Calculations on BaV4Sb12 (space group Im-3, no. 204) (double counting: fixed, kelvin: 600) with PBEsol+DMFT at 600 K with a fixed double counting, paramagnetic yield a PM-state E_gap (DMFT) of 0.0 eV, a long-time local moment from DMFT of 2.50 μ_B and an instantaneous local moment (DFT+DMFT) of 2.93 μ_B.
Calculations on Fe2O(O2)2 (space group I422) with r2SCAN+U yield a maximum altermagnetic spin splitting of 0.30 eV, an average AM spin splitting of 0.074 eV and an energy gain of the most stable altermagnetic configuration over the lowest non-altermagnetic one of 26.5 meV per magnetic atom.
With r2SCAN+rVV10, we obtain for Ni3GaAs3 (space group Pm, no. 6) a volume of 15 Å³ per atom.
Calculations on Sc2Zr4O8Se2S (space group P3m1, no. 156) with r2SCAN+rVV10 yield a magnetic moment of 0.0 μ_B/atom.
With r²SCAN, we obtain for CaCdVO3Te (space group P2_1, no. 4) (remark: the magnetic order is undecided) a maximum local moment m_max of 0.74 μ_B, a μ_0M_s of 0.08 T and a lowest energy among non-FM spin configurations, referenced to FM of 0.0 meV per magnetic atom.
With r²SCAN, we obtain for Mn2IrAl (space group F-43m) (remark: the magnetic order is undecided) a magnetic moment of 0.0 μ_B/atom.
Calculations on V2CrMn4Ga (space group I4/mmm, no. 139) with r²SCAN yield a bulk modulus B0 of 101 GPa.
With r²SCAN, we obtain for Ti2V3N5 (space group C2/m, no. 12) a bulk modulus B0 of 276 GPa.